In6TeSeF14 (Cm) by LDA (remark: doubtful) -> hole eff. mass (directional harmonic avg.) 3.006 m_0
AgCuSnTe3 (P21/m), neutral Cu antisite on the Te site (Cu(Te)) (next to 3 Ag, 2 Sn and 1 Te), 24-atom cell by r2SCAN -> average outward breathing displacement of the defect's nearest neighbours -0.256 Å
TaMo (P4/nmm) by r2SCAN -> N(E) within ~0.2 eV of EF 0.667 states/eV per atom
SrMg9Pd3 (P-1), neutral Pd vacancy (next to 8 Mg and 2 Pd), 26-atom cell, from the pure elements by mBEEF (remark: doubtful: it includes the strain energy of another functional's geometry) -> E_form 2.81 eV
GeSeTe (C2), neutral Ge vacancy, 36-atom cell, from the pure elements by HSE06 (remark: doubtful: it includes the strain energy of another functional's geometry) -> E_form 1.76 eV
AgAuAsPO4 (Pm) by optB88-vdW (remark: doubtful: it includes the strain energy of another functional's geometry) -> formation energy -0.80 eV/atom
ScFeSi (P4/nmm) by optPBE-vdW -> N(E) within ~0.4 eV of EF 0.778 states/eV per atom
ZrTiS4, Hf substituting for Zr in a sheet, 1 in 6 by HSE06 -> calculated largest energy gap near the Fermi level 1.308 eV, calculated energy gap between occupied and unoccupied states 1.308 eV